DFT results

Within r²SCAN, an O atom (bonded to 1 In, 1 Ga and 2 Zn; 3.30 Å from the defect) at an O vacancy (charge +2; the missing O was bonded to 1 In and 2 Ga; nearest metals In at 2.5 Å, Ga at 2.6 Å, Ga at 2.8 Å, Zn at 3.3 Å and Zn at 3.3 Å) in amorphous InGaZnO4 of low density (4.75 g/cm³) (remark: such values missed their lab check; a learned potential made the glass; the sign means little, as η is near 1) is found to have a nuclear quadrupole coupling constant C_Q of ¹⁷O of -2.42 MHz and a quadrupolar asymmetry parameter η_Q of 0.92.